DFT results

orthorhombic Co4HfZrSi4 (Cmmm), (001) in-plane biaxial strain of +1.5%
functional: PBEsol
energy relative to the unstrained cell: 7.519 meV/atom
mean in-plane stress, positive in tension: 6.117 GPa

hexagonal Pt6PbSi2 (P-6)
functional: PBEsol
volume: 16 Å³/atom

3C-silicon carbide, (111) in-plane biaxial strain of +1.5%
functional: GLLB-SC
hole mass (harmonic mean over directions): 0.571 m_e
experimental value: unstrained SiC (3C, F-43m): hole mass 0.45 m_e

orthorhombic Ti3MoAl8 (Amm2)
functional: PBEsol
density of states within about 0.4 eV of the Fermi level: 0.561 states/eV per atom

Sr2MgB2O6 (C2/m), -1.5% biaxial strain in the (010) plane
functional: PBE
longest distance from O to its first shell of neighbours: 1.397 Å
strain normal to the (010) plane: 0.674 %

rhombohedral InB3Sb4 (R3m)
functional: LDA
density: 6.324 g/cm³
mean distance to the nearest neighbour: 2.321 Å
lattice constant a: 3.586 Å
lattice constant c: 44.88 Å
mean distance from the B site to its 4 nearest neighbours: 2.223 Å

trigonal Ga5AlN6 (P3m1), (0001) in-plane biaxial strain of -0.5%
functional: PBEsol
mean electron effective mass: 0.20 m_e

cubic Ca3BiCl3 (Pm-3m)
functional: PBEsol
hole mass (harmonic mean over directions): 0.313 m_e

1T-hafnium disulphide, (0001) in-plane biaxial strain of +0.8%
functional: PBE+D3(BJ)
lattice constant a: 3.627 Å
lattice constant c: 5.738 Å
density: 6.162 g/cm³
mean distance to the nearest neighbour: 2.542 Å
shortest distance from Hf to its first shell of neighbours: 2.542 Å
longest distance from Hf to its first shell of neighbours: 2.542 Å
experimental value: unstrained HfS2 (P-3m1): a = 3.635, c = 5.856 Å; unstrained HfS2 (hexagonal, P-3m1): density 6.03 g/cm³ (theoretical density)

tetragonal NbNO (I4_1md), +2% strain along the [110] axis, no transverse cell relaxation
functional: PBE
energy relative to the unstrained cell: 4.982 meV/atom
uniaxial stress, positive in tension: 6.153 GPa

trigonal HfSSe (P3m1)
functional: MACE-MPA-0+D3(BJ) (machine-learned potential)
shear modulus (Hill average): 25.04 GPa
Young's modulus (Hill average): 60.95 GPa
elastic constant C11: 132.4 GPa
elastic constant C12: 22.54 GPa
elastic constant C13: 7.53 GPa
elastic constant C33: 39.82 GPa

trigonal Re2S3Se (P3m1)
functional: PBEsol
density of states within about 0.2 eV of the Fermi level: 0.758 states/eV per atom

trigonal In3NPAs (P3m1)
functional: PBE
volume: 24 Å³/atom

anatase TiO2 (I41/amd), +1.5% shear strain between [100] and [001]
functional: GW (G0W0@PBE)
computed smallest direct gap: 3.952 eV
experimental value: unstrained TiO2 (anatase, I41/amd): smallest direct gap 3.5 eV

monoclinic Ti2GeO6 (C2)
functional: PBEsol
remark: doubtful
hole mass (harmonic mean over directions): 2.748 m_e

SnGeSeTe (Pmc21)
functional: HSE03
computed band gap: 0.6 eV

SnPtSe2S2, two-dimensional crystal, under an in-plane biaxial strain of +3%
functional: HSE06@PBE
electron affinity: 4.5 eV

cubic Ca3CTe (Pm-3m), -2.25% uniaxial deformation along [001]
functional: PET-MAD-S 1.6 (machine-learned potential)
energy relative to the unstrained cell: 4.340 meV/atom
uniaxial stress, positive in tension: -2.549 GPa

tetragonal tungsten triselenide (P4/ncc), (001) in-plane biaxial strain of -2%
functional: HSE06
computed band gap: 0.7 eV

Ti2ReMoS8 (P3m1)
functional: PBE+D3(BJ)
largest spin moment on one atom: 0.312 μB

HfSnO4 (P21/m), P21/m order with 60% unlike pairs
functional: PBE
remark: doubtful: it includes the strain energy of another functional's geometry
formation energy: -2.4 eV/atom

rhombohedral ScYO3 (R3c)
functional: PBEsol
lowest optical phonon at the zone centre (negative if imaginary): 166.7 cm⁻¹

tetragonal Ru2PtAgAl2 (P4mm), keeping the Ru2PtCuAl2 lattice
functional: PBE
mean distance to the nearest neighbour: 2.576 Å
mean distance from the Ag site to its 13 nearest neighbours: 2.800 Å

AgCuAl2 (P-6m2), -1.5% biaxial strain in the (0001) plane, other dimensions held
functional: PET-MAD-S 1.6 (machine-learned potential)
energy relative to the unstrained cell: 4.934 meV/atom
mean in-plane stress, positive in tension: -3.671 GPa